First-principles data

r2SCAN with a full core hole gives an O atom (neighbours Ga at 1.87 Å (which has 4 O), In at 2.06 Å (4 O), Zn at 2.14 Å (4 O); 2.46 Å from the defect) at an O vacancy (charge +2; the missing O was bonded to 2 Ga and 1 Zn; nearest metals Zn at 1.7 Å, Ga at 2.6 Å, Ga at 2.8 Å, Ga at 3.6 Å and Ga at 3.7 Å) in low-density non-crystalline InGaZnO4 (mass density 5.24 g/cm³) (broadening of 1 eV, energy axis shifted so the ZnO peak matches experiment) (remark: such values missed their lab check; a learned potential made the glass; includes a lasting rearrangement of the glass) an O K-edge absorption onset at a cross section of 0.25 Mb of 530.70 eV, a center of gravity of the O K-edge absorption from 528 to 548 eV of 538.18 eV, an O K-edge XAS peak position (1st of 3 peaks) of 531.1 eV, a hν at the 2nd of 3 O K-edge absorption maxima of 533.7 eV and a hν at O K-edge XAS peak 3 of 3 of 543.0 eV.